At the r2SCAN+rVV10 level, P63/mmc C(0001) on R-3m Ba3Nb2O8(0001) (remark: this method failed a lab check: work of separation) shows a work of separation of 0.32 J m⁻².

According to r2SCAN+rVV10, P4/mmm TiAl(101) on a Pnma MoO3(100) substrate has a shortest film–substrate distance of 1.84 Å and an interfacial dipole energy of -2.16 eV.

At the r2SCAN+rVV10 level, Fm-3m NdS(100) on a R-3c NaNO3(10-14) substrate shows a shortest film–substrate distance of 2.03 Å and an interfacial dipole energy of -1.00 eV.

At the r2SCAN with HSE06 band edges level, GaSb(110) covered by Nb5Si3 (remark: this method failed its lab check) shows an n-SBH of 0.34 eV and a p-SBH of 0.20 eV.

According to r2SCAN+rVV10, I4/mmm MoSi2(001) on a P6_3mc AlN(10-10) substrate has a shortest film–substrate distance of 1.82 Å and an interfacial dipole energy of 1.04 eV.

According to r2SCAN+rVV10 with HSE06 band edges, the Pd(100)/1L-GeSe contact (remark: the sheet didn't stay whole; this method failed a lab check: a barrier's change between two contacts, against spectra) has an n-SBH of 0.819 eV and a p-SBH of 1.051 eV.

At the r2SCAN with HSE06 band edges level, largely disordered Sr3Mo/ZrO2, with 2 interfacial O atoms per nm² (remark: a learned potential made the glass; doubtful) shows a p-SBH of 4.36 eV.

According to r2SCAN with HSE06 band edges, AlP(001) covered by ZrPt3 (remark: this method failed its lab check) has an n-SBH of 0.83 eV and a p-SBH of 1.43 eV.